We ran r²SCAN on CaAgBi (P63mc) (at 6 GPa) and found that its change in volume is -9.412 %.
We ran PBEsol on Sc2Si4Y (#71) and found that its density of states within about 0.2 eV of the Fermi level is 0.327 states/eV per atom, its shear modulus (Hill average) is 67.91 GPa, its Young's modulus (Hill average) is 167.8 GPa, its Poisson's ratio (Hill average) is 0.235, its longitudinal speed of sound in a polycrystal is 7.137 km/s and its transverse speed of sound in a polycrystal is 4.199 km/s.
When Ca3Mg (#63) ([001] axis strained uniaxially by -0.75%) is calculated with MS-B86bl, the calculated band gap is 0.00 eV.
We ran MACE-MPA-0 (machine-learned potential) on Ba2O2S2Si (#11) and found that its energy of formation is -2.34 eV/atom.
When Pd2GaPb3 (Fmm2) is calculated with HSEsol, the volume is 21.0 Å³/atom.
When Ag8Ge (#139) is calculated with r²SCAN, the density of states within about 0.2 eV of the Fermi level is 0.234 states/eV per atom, the shear modulus (Hill average) is 27.19 GPa, the Young's modulus (Hill average) is 74.81 GPa, the elastic constant C11 is 139.5 GPa, the elastic constant C12 is 68.96 GPa and the elastic constant C13 is 91.04 GPa.
When CsF6KTe (#149) (shear strain of +3.6% between the [0001] and [11-20] directions) is calculated with DD-RSH-CAM, the calculated band gap is 8.46 eV.
We ran HISS on ZrHfSe2Te2 (P2/m) (+3% uniaxial strain along [100]) and found that its calculated smallest direct gap is 0.466 eV.
When Cd4MgSeTe4 (#160) is calculated with PET-OMat-S+D3(BJ) (machine-learned potential), the shear modulus (Hill average) is 11.80 GPa, the Young's modulus (Hill average) is 32.30 GPa, the elastic constant C11 is 61.64 GPa, the elastic constant C12 is 33.64 GPa, the elastic constant C13 is 28.78 GPa and the elastic constant C33 is 65.07 GPa.
We ran Stillinger-Weber (force field) on Cd2Se3TeZn2 (#156) and found that its lowest optical phonon at the zone centre (negative if imaginary) is 44.65 cm⁻¹.
When CsKSe4Tl2 (#79) is calculated with PET-MAD-S 1.6+D3(BJ) (machine-learned potential), the bulk modulus is 22 GPa.
When C2NiO6Pb (#166) (external pressure of 5 GPa) is calculated with vdW-DF2, the largest spin moment on one atom is 1.640 μB.
When NaVBr6 (F-43m) is calculated with evGW@r2SCAN, the calculated band gap is 2.71 eV.
When C5Ca4FeNi2 (#12) (ε_biax = +3% in the (001) plane, all other strains zero) is calculated with HSE06 (remark: not the ground state; doubtful), the energy relative to the unstrained cell is 15.36 meV/atom and the mean in-plane stress, positive in tension is 4.568 GPa.
When AlGaPbBr6 (R3) is calculated with r2SCAN+rVV10, the calculated band gap is 3.08 eV.
When Ni2CrTaO6 (R3) is calculated with PET-OMat-S (machine-learned potential) (remark: without LO-TO splitting), the top optical phonon is 758 cm-1.